Computed values

Calculations on S substituting for Co at the coincidence interface of Si-terminated CoSi2(111) with N-terminated wurtzite AlN(000-1) (solute occupying an Co site 1.4 Å from the interface plane, one per 1.10 nm², surface cells matched 9:13, rotated by 13.9°, AlN strained 0.7% and 0.7%) with DFT (r2SCAN) (remark: not checked against measurements; an idealized interface, with no sites tried inside the AlN; the solute relaxes over 1 Å off that site) yield an impurity segregation energy with respect to a substitutional lattice site in bulk CoSi<sub>2</sub> (negative if bound) of -0.70 eV.